compound & system & functional & remark & θ_max(C–Sn–S) [°] \\
\hline
gaseous SnMe3(SMe)⁻ & doublet, anion of: (methanethiolato)trimethyltin & ωB97X-D3(BJ) & the ion is at best metastable & 164 \\